Simulation summary

When the reaction AlH3(NMe3) → AlH2(NMe3)* + H* (AlH3(NMe3) = trihydrido(trimethylamine)aluminium) at a full inhibitor layer of aniline (bound by aniline → C6H6N* + ½ H2; 1.9 per nm²), less one molecule per cell, on clean (0001) facet of Ru (surface cell area 1.57 nm²) is calculated with r2SCAN+rVV10, the reacting Al···H separation at the transition state is 2.49 Å and the reacting H···Ru separation at the transition state is 1.67 Å.